compound & space group & case & method & remark & result \\
\hline
HfPt3S3Se5 & Pm & - & PET-OMAD-S+D3(BJ) (machine-learned potential) & doubtful: it relaxed to a cell whose proportions differ from the given one's by over 8% & bulk modulus B 61 GPa \\
GaSi3C3N & Pm & - & HSE06 hybrid DFT & - & calculated minimum direct band gap 4.242 eV \\
Nb2Co3Ni3 & C222 & - & GGA-PBEsol & - & total magnetic moment per atom 0.2 Bohr magnetons per atom \\
Ti2MoZr6N3 & C2/m & ε_[010] = -3%, uniaxial & r2SCAN meta-GGA & - & lattice parameter a 5.279 Å; b-axis length 9.776 Å; c lattice constant 7.821 Å; volumetric mass density 6.494 g/cm3; mean NN distance 2.127 Å; shortest center-to-vertex distance in the Mo coordination polyhedron 2.077 Å \\